Calculated properties

SevenNet-0+D3(BJ) (machine-learned potential) predicts that a sheet of NpSO5 (under an in-plane biaxial strain of +3.6%) has a strain energy per atom of 6.939 meV per atom and an average in-plane stress (tensile positive) of 1.018 N/m. MACE-MPA-0 (machine-learned potential) predicts that rhombohedral ordered Mg0.25Hg0.75S [R3m] (under uniaxial strain of +1% in the [1-100] direction) has a strain energy per atom of 0.364 meV per atom and a σ_uniaxial (tensile > 0) of 0.454 GPa. PBEsol predicts that tetragonal ordered Cd0.25Hg0.25Zn0.5S [I-42m] (under uniaxial strain of -2% in the [001] direction) has a strain energy per atom of 1.131 meV per atom and a σ_uniaxial (tensile > 0) of -0.776 GPa. PET-OMat-S (machine-learned potential) gives Cs2Li2RhO4 [Immm] (+1% biaxial strain in the (001) plane) a strain energy per atom of 1.353 meV per atom and an average in-plane stress (σxx + σyy)/2 (tensile > 0) of 1.235 GPa.